DFT results

Compound  Space group  System  Functional  Remark  max. atomic spin moment ms [μ_B]
La3FeAl2O9  P4/mmm  at 4 GPa  r²SCAN  doubtful: the k-mesh, or the interpolation on it, may be too coarse  2.331
MgMnO2  C2/m, no. 12  at the lattice parameters of CdMnO2  BLYP  -  4.577
Ga2V2O7  Fd-3m  -  r²SCAN  -  0.900
RbK2CrO3  C2/m  -  r²SCAN  -  2.660
NiMn2SnO6  R3  -  MS2  -  4.029
Ca3ZnCrO6  R-3c  -  r²SCAN  -  1.930
CrFe4Sb10  P2/m  -  GGA-PBE  -  2.290
Lu2MnIn8  P4/mmm  -  GGA-PBE  -  3.180
AgAlMn2O6  P4/mmm, no. 123  -  GGA-PBEsol  -  2.734
SrCr2B2O7  C2, no. 5  -  r²SCAN  -  2.740
MnMgCl2Br2  C2/m, no. 12  -  GGA-PBE  -  4.327
Na6MnCl8  Fm-3m, no. 225  -  r2SCAN+rVV10  -  4.441